Q: What does DFT (r2SCAN) give for AgGeSiAsP2 (P1)?
A: The polycrystalline P-wave velocity is 5.194 km/s, the transverse sound velocity v<sub>t</sub> of the polycrystalline aggregate is 2.694 km/s and the Debye temperature (elastic) is 325.4 K.

Task: estimate the GW (G0W0 from PBEsol) result for hexagonal Ga<sub>2</sub>S<sub>3</sub> (P6<sub>1</sub>).
Answer: computed lowest direct bandgap 3.052 eV
Experimentally, Ga2S3 (Cc) has a band gap of 2.8 eV.

Q: What does r²SCAN+rVV10 give for gamma-CsPbI<sub>3</sub> (uniaxially strained by -2.4% along [100])?
A: The elastic strain energy is 1.047 meV per atom and the tension-positive uniaxial stress is -0.319 GPa.

Q: What does LDA (VWN) give for trigonal FrLi<sub>3</sub>S<sub>2</sub> (P-3m1)?
A: The computed bandgap energy is 2.33 eV.